{"compound": "ordered Ta0.25Nb0.75O2", "space_group": "Cmmm, No. 65", "method": "DFT-PBEsol", "formation energy per atom [eV atom⁻¹]": -2.63}
{"compound": "Ga2NP", "space_group": "P3m1, No. 156", "method": "PW91", "remark": "doubtful: it includes the strain energy of another functional's geometry", "formation energy per atom [eV atom⁻¹]": -0.14}
{"compound": "WTiN2", "space_group": "P-3m1, No. 164", "method": "RPBE", "remark": "doubtful: it includes the strain energy of another functional's geometry", "formation energy per atom [eV atom⁻¹]": -0.72}
{"compound": "YTi2S4I", "space_group": "P4/mmm, No. 123", "method": "MACE-MPA-0 (machine-learned potential)", "remark": "doubtful: it relaxed to a cell whose proportions differ from the given one's by over 8%", "formation energy per atom [eV atom⁻¹]": -1.35}
{"compound": "Ta2Nb2BC", "space_group": "P-3m1, No. 164", "method": "DFT (LDA)", "formation energy per atom [eV atom⁻¹]": -0.44}
{"compound": "ordered W0.75Mo0.25SeTe0.25S0.75", "space_group": "Pm, No. 6", "method": "LDA+SOC", "remark": "doubtful: it includes the strain energy of another functional's geometry", "formation energy per atom [eV atom⁻¹]": -0.69}
{"compound": "Na2PdF4", "space_group": "P21/c, No. 14", "method": "SevenNet-0 (machine-learned potential)", "formation energy per atom [eV atom⁻¹]": -2.10}
{"compound": "KYF4", "space_group": "R-3m", "method": "DFT (LDA)", "formation energy per atom [eV atom⁻¹]": -3.94}
{"compound": "Sn3SSe5", "space_group": "P31m, No. 157", "method": "rev-vdW-DF2", "formation energy per atom [eV atom⁻¹]": -0.37}
{"compound": "Sn4S7Se", "space_group": "Cm", "system": "sheet, 1 layer", "method": "SevenNet-l3i5+D3(BJ) (machine-learned potential)", "formation energy per atom [eV atom⁻¹]": -0.44}
{"compound": "PtCdPb", "space_group": "P4/nmm, No. 129", "method": "DFT-PBE", "formation energy per atom [eV atom⁻¹]": -0.19}
{"compound": "ThCoSn", "space_group": "P-62m, No. 189", "method": "PET-OMat-S (machine-learned potential)", "formation energy per atom [eV atom⁻¹]": -0.53}